First-principles data

r2SCAN-D4//ωB97X-D3(BJ) gives the gas-phase dissociative ionization e⁻ + tBuCOOH → (CH3)3CCO + OH⁺ + 2 e⁻ (parent molecule: pivalic acid) a minimum energy thermochemically required for the reaction at 0 K of 17.47 eV.
r2SCAN-D4//ωB97X-D3(BJ) predicts that the appearance of F⁺ from gaseous ZrFCl3 under electron impact (co-products: ZrCl3 + 2 e⁻) (remark: not checked against measurements) has a minimum energy thermochemically required for the reaction at 0 K of 24.05 eV.
B2GP-PLYP-D3(BJ)//ωB97X-D3(BJ) predicts that the gas-phase dissociative ionization e⁻ + GaHEt2 → GaEt2⁺ + H + 2 e⁻ (remark: not checked against measurements) has a minimum energy thermochemically required for the reaction at 0 K of 9.05 eV.
ωB97M-V//ωB97X-D3(BJ) predicts that the gas-phase dissociative ionization e⁻ + FeF(CO)4 → FeF(CO)3 + CO⁺ + 2 e⁻ (remark: not checked against measurements; a ground state's spin is unsure) has a minimum energy thermochemically required for the reaction at 0 K of 14.77 eV.
r2SCAN-D4//ωB97X-D3(BJ) predicts that the formation of the In(CF3)2⁺/CF3⁻ ion pair in electron collisions with free In(CF3)3 molecules (remark: not checked against measurements) has a minimum energy thermochemically required for the reaction at 0 K of 8.23 eV.
B2GP-PLYP-D3(BJ)//ωB97X-D3(BJ) predicts that the gas-phase dissociative ionization e⁻ + H2NCH2CH2NH2 → NH2CH2CH2NH⁺ (rearranged) + H + 2 e⁻ (parent molecule: ethylenediamine) (remark: this method's mean absolute error is over its lab check's limit) has a minimum energy thermochemically required for the reaction at 0 K of 9.14 eV.
B2GP-PLYP-D3(BJ)//ωB97X-D3(BJ) gives the gas-phase dissociative electron attachment e⁻ + Ru(EtCp) → Ru + EtCp⁻ (remark: not checked against measurements; an atom's spin-orbit lowering may be too small) a minimum energy thermochemically required for the reaction at 0 K of 1.71 eV.
r2SCAN-D4//ωB97X-D3(BJ) predicts that the gas-phase dissociative electron attachment e⁻ + Ni(MeCp)(allyl) → Ni(allyl) + MeCp⁻ (remark: not checked against measurements) has a minimum energy thermochemically required for the reaction at 0 K of 2.64 eV.
PBE0-D3(BJ)//ωB97X-D3(BJ) gives the gas-phase dissociative ionization e⁻ + HMe-amd → CH3NCCH3⁺ + NHMe + 2 e⁻ (parent molecule: N,N'-dimethylacetamidine) a minimum energy thermochemically required for the reaction at 0 K of 9.49 eV.
B2GP-PLYP-D3(BJ)//ωB97X-D3(BJ) gives the gas-phase dissociative electron attachment e⁻ + SnCl2(NMe2) → SnCl(NMe2) + Cl⁻ (remark: not checked against measurements) a minimum energy thermochemically required for the reaction at 0 K of -1.41 eV.
ωB97M-V//ωB97X-D3(BJ) predicts that the gas-phase dissociative ionization e⁻ + ZnMe(NHMe) → Zn(NHMe)⁺ + CH3 + 2 e⁻ (remark: not checked against measurements; a ground state's spin is unsure) has a minimum energy thermochemically required for the reaction at 0 K of 11.01 eV.
CCSD(T)//ωB97X-D3(BJ) predicts that the gas-phase dissociative ionization e⁻ + SiH(NEt2) → Si(NEt2) + H⁺ + 2 e⁻ (remark: not checked against measurements) has a minimum energy thermochemically required for the reaction at 0 K of 16.83 eV.
ωB97M-V//ωB97X-D3(BJ) predicts that the formation of the B(OH)2⁺/OH⁻ ion pair in electron collisions with free B(OH)3 molecules (remark: not checked against measurements) has a minimum energy thermochemically required for the reaction at 0 K of 11.26 eV.
B2GP-PLYP-D3(BJ)//ωB97X-D3(BJ) gives the gas-phase ion-pair formation e⁻ + Fe(C4H6) → Fe⁻ + 1,3-C4H6⁺ + e⁻ (ligand: butadiene) (remark: not checked against measurements) a minimum energy thermochemically required for the reaction at 0 K of 9.37 eV.
B2GP-PLYP-D3(BJ)//ωB97X-D3(BJ) gives the reaction IrH(CO)2(g) + e⁻ → Ir(CO)2(g) + H⁻(g) (remark: not checked against measurements; includes a large, rough spin-orbit shift) a minimum energy thermochemically required for the reaction at 0 K of 2.25 eV.
B2GP-PLYP-D3(BJ)//ωB97X-D3(BJ) gives the gas-phase ion-pair formation e⁻ + Mg(EtCp) → Mg⁺ + EtCp⁻ + e⁻ (remark: not checked against measurements) a minimum energy thermochemically required for the reaction at 0 K of 7.71 eV.
ωB97M-V//ωB97X-D3(BJ) predicts that the gas-phase dissociative electron attachment e⁻ + MgBr(OH) → MgBr⁻ + OH (remark: not checked against measurements) has a minimum energy thermochemically required for the reaction at 0 K of 2.94 eV.
r2SCAN-D4//ωB97X-D3(BJ) predicts that the gas-phase dissociative electron attachment e⁻ + SH(OEt) → S(OEt) + H⁻ (remark: not checked against measurements) has a minimum energy thermochemically required for the reaction at 0 K of 2.46 eV.
PBE0-D3(BJ)//ωB97X-D3(BJ) predicts that electron ionization of gaseous C2H5Cl with neutral loss of CH2Cl to leave CH3⁺ and 2 free electrons (parent molecule: chloroethane) has a minimum energy thermochemically required for the reaction at 0 K of 13.66 eV.
B2GP-PLYP-D3(BJ)//ωB97X-D3(BJ) gives the gas-phase ion-pair formation e⁻ + Te(SiMe3)Cl → TeCl⁻ + SiMe3⁺ + e⁻ (remark: not checked against measurements) a minimum energy thermochemically required for the reaction at 0 K of 6.79 eV.
ωB97M-V//ωB97X-D3(BJ) gives the gas-phase dissociative electron attachment e⁻ + HfCpH → HfH⁻ + Cp (remark: not checked against measurements; a ground state's spin is unsure; spin-contaminated; a structure keeps a stray imaginary mode) a minimum energy thermochemically required for the reaction at 0 K of 4.32 eV.
ωB97M-V//ωB97X-D3(BJ) gives the gas-phase dissociative ionization e⁻ + GaH(OEt) → Ga(OEt)⁺ + H + 2 e⁻ (remark: not checked against measurements) a minimum energy thermochemically required for the reaction at 0 K of 9.79 eV.
CCSD(T)//ωB97X-D3(BJ) gives the gas-phase dissociative electron attachment e⁻ + AlH2Et → AlHEt⁻ + H (remark: not checked against measurements) a minimum energy thermochemically required for the reaction at 0 K of 2.54 eV.
CCSD(T)//ωB97X-D3(BJ) gives the gas-phase dissociative electron attachment e⁻ + AlH2(iPr) → AlH(iPr)⁻ + H (remark: not checked against measurements) a minimum energy thermochemically required for the reaction at 0 K of 2.46 eV.